Simulation summary

* B1 silver bromide: BEEF-vdW elastic modulus C33 47.0 GPa, elastic modulus C44 7.3 GPa, elastic modulus C66 7.3 GPa [lab value: C44 7.24 GPa (NaCl type, single crystal, 300 K, adiabatic)]
* zinc-blende ZnS: vdW-DF-cx elastic modulus C33 104 GPa, elastic modulus C44 47.2 GPa, elastic modulus C66 47.2 GPa [lab value: C44 43.6 GPa (cubic, single crystal)]
* La2Zr2O7 (lanthanum zirconate) (No. 227): vdW-DF2 elastic modulus C33 250 GPa, elastic modulus C44 81.9 GPa, elastic modulus C66 81.9 GPa
* alpha-strontium phosphate (No. 166): GGA-PBE elastic modulus C33 163 GPa, elastic modulus C44 34.4 GPa, elastic modulus C66 36.0 GPa